DFT results

With optB88-vdW on rev-vdW-DF2 geometries, we obtain for an ordered monolayer of the phosphonic acid C10H6F17O3P (R-PO(OH)2 → RPO3H* + ½ H2, R = 1H,1H,2H,2H-perfluorodecyl) on bare NiAl(110) surface (Γ = 2.47 molecules nm⁻², 2/cell) (remark: not checked against measurements; noisy by about 0.05 eV) a work function of the bare surface of 4.87 eV.

Calculations on the reaction Rh(acac)(CO)₂* → Rh(CO)₂* + acac* on Rh(211) precovered with 7.9 NH per nm² (1.78 nm² cell, acac: acetylacetonate) with rev-vdW-DF2 (remark: this method missed its lab check on clean surfaces' barriers; DFT didn't follow the whole path) yield a barrier height from the adsorbed reactant to the transition state of 1.26 eV and a transition-state level on the energy profile, with the gas-phase reactant as zero of -0.58 eV.

Calculations on monolayer α-In₂Se₃-type In₂SSe₂ whose planes run S, In, Se, In, Se from the bottom (polar initial geometry, 4-coordinated metal lower and 6-coordinated metal upper, then relaxed) with r²SCAN+rVV10 (remark: not checked against measurements; another form is lower than the polar one) yield an In–Se distance, CN(In) = 4 of 2.51 Å, an In–S distance, CN(In) = 4 of 2.54 Å, a minimum In–Se distance for 6-fold coordinated In of 2.66 Å and a distance from 6-coordinate In to its farthest Se neighbor of 2.86 Å.

Calculations on In-site Pd (PdIn) in ordered In₀.₂₅Al₀.₇₅As (P-43m) (ordered alloy) with DFT (r2SCAN) (remark: this charge state isn't settled) yield a d_min(Pd–As), q = +1 of 2.45 Å, a Δr(Pd) from the lattice site, q = +1 of 0.14 Å, a d_min(Pd–As), q = 0 of 2.49 Å, a Δr(Pd) from the lattice site, q = 0 of 0.01 Å, a d_min(Pd–As), q = -1 of 2.47 Å and a Δr(Pd) from the lattice site, q = -1 of 0.14 Å.

With DFT-PBEsol, we obtain for Al_3 on TiN(111):F, with F in all sites of the next N layer (lowest-energy geometry found, no chemical reaction with the support) (remark: the same calculation in r2SCAN+rVV10 missed its lab check; the intact adatom is only metastable; rests on an intact structure that is metastable against reacting with the surface; an idealized termination) an island binding energy per atom with respect to well-separated adatoms (> 0 if bound) of 0.36 eV and an energy to remove one atom from the cluster as an isolated adatom of 1.15 eV.

With LAK on r²SCAN geometries, we obtain for a Ga atom (neighbours O at 1.88, 1.94, 1.98 and 2.04 Å; H at 1.67 Å; nearest metal In at 3.17 Å; 1.67 Å from the defect) at an O vacancy holding one H (charge -1; as H on metal; the missing O was bonded to 3 In and 1 Ga; nearest metals In at 1.9 Å, Ga at 2.1 Å, In at 2.1 Å, In at 2.6 Å and In at 3.3 Å) in amorphous In-Ga mixed oxide with a molar In-to-Ga ratio of 2:1 (remark: such values missed their lab check; a learned potential made the glass; the structure isn't a minimum in HSE06; it may ionize in a larger cell; metals trap two of the electrons, and in HSE06 such forms are almost never as stable as charge +1; the sign means little, as η is near 1) a quadrupole interaction constant C_Q of the ⁷¹Ga nucleus of 22.2 MHz and a ηQ of 0.91.

Calculations on the reaction Sc(Me-amd)Cp2* → Sc(cyclo[CCHCHCHCH])(Me-amd)(Cp)* + H* on Sc/Si-terminated ScSi(010) (axes c < a < b) (Me-amd: N,N'-dimethylacetamidinate) with RPBE//rev-vdW-DF2 yield a transition-state level on the energy profile, with the gas-phase reactant as zero of 1.01 eV.

Calculations on splitting of chemisorbed SiHF₂ into adsorbed SiF₂ and a hydrogen adatom on Si-terminated Mo₅Si₃(110) with harmonic transition-state theory on RPBE//rev-vdW-DF2 yield a log₁₀ of the forward rate constant kf (s⁻¹) at 200 °C of 5.1, a log₁₀ of the forward rate constant kf (s⁻¹) at 300 °C of 6.5, a log₁₀ of the forward rate constant kf (s⁻¹) at 400 °C of 7.6 and a 300 °C reverse rate constant per site at unit coverages, log10(k/s⁻¹) of 5.7.